DFT results

Calculations on InRh3Mg2 [Cmmm, no. 65] (-0.75% strain applied along the [100] axis) with HSE06 yield a calculated band-gap energy of 0.00 eV. Calculations on Cu2AgSbTe4 [I-42m, no. 121] (under biaxial strain of -1.5% in the (110) plane) with vdW-DF-cx yield a calculated band-gap energy of 0.00 eV. Calculations on Sr2OPo [P4/nmm, no. 129] (+4.5% shear, axes [001] and [110]) with PBEsol yield a calculated band-gap energy of 1.67 eV. Calculations on TlAgCs2F6 [Fm-3m, no. 225] with PBEsol yield a calculated band-gap energy of 0.50 eV. With PBEsol, we obtain for CdCaK2Sb2 [P-4m2, no. 115] (under uniaxial strain of +2.4% in the [100] direction, other dimensions fixed) a calculated band-gap energy of 0.67 eV. Calculations on Pd3TeS3Se2 [P3m1, no. 156] (in the Pt3TeS3Se2 lattice) with HSEsol yield a calculated band-gap energy of 0.00 eV. With M06, we obtain for Zn2Be2TeSe3 [Pm, no. 6] a calculated band-gap energy of 3.12 eV. Calculations on Mg2SeTe [R-3m, no. 166] (under biaxial strain of -1.6% in the (0001) plane) with HSE06 yield a calculated band-gap energy of 1.01 eV. With HSE06, we obtain for NiTiSi4 [C2/m, no. 12] a calculated band-gap energy of 0.00 eV. With PBE0-1/3, we obtain for Rb4SeSO6 [P3m1, no. 156] a calculated band-gap energy of 7.06 eV. Calculations on Al3Cu2AuZrSc2 [Amm2, no. 38] with HSE06 yield a calculated band-gap energy of 0.00 eV. Calculations on AgCu5O2 [Cm, no. 8] with r2SCAN yield a calculated band-gap energy of 0.00 eV. With HSE06, we obtain for tetragonal PbTiO3 [P4mm] (+0.75% uniaxial strain along [110]) a calculated band-gap energy of 2.96 eV. Experiment gives ScYO3 (phase not stated) a band gap of 5.8 eV (film, co-sputtered on Ge). With mTASK, we obtain for ScYO3 [Imma, no. 74] a calculated band-gap energy of 5.44 eV. Calculations on GeSi5 [I-4m2, no. 119] (-3% strain applied along the [110] axis) with HSE06 yield a calculated band-gap energy of 0.69 eV. With LDA, we obtain for Y2TeSe [R3m] (+0.75% uniaxial strain along [11-20]) a calculated band-gap energy of 0.00 eV. With r2SCAN, we obtain for In2ZnCd3 [P4/mmm, no. 123] a calculated band-gap energy of 0.00 eV. With revPBE0, we obtain for Zr2Lu2S7 [Fd-3m, no. 227] a calculated band-gap energy of 2.06 eV. Calculations on ZnKCsSiTe4 [I222, no. 23] with LDA yield a calculated band-gap energy of 0.76 eV. With HSE06, we obtain for IrSc2Mg [P4/mmm, no. 123] (in the MgSc2Ni lattice) a calculated band-gap energy of 0.00 eV. With HSE06, we obtain for AlCuFe [P4/nmm, no. 129] a calculated band-gap energy of 0.00 eV. With SOGGA, we obtain for ZnMg3O4 [P4/nmm, no. 129] a calculated band-gap energy of 2.47 eV. Calculations on Al5P4Sb [I-4m2, no. 119] with HSE06 yield a calculated band-gap energy of 1.33 eV. With HSE06, we obtain for HfCdAg2Se2Te2 [Fmm2, no. 42] a calculated band-gap energy of 1.43 eV.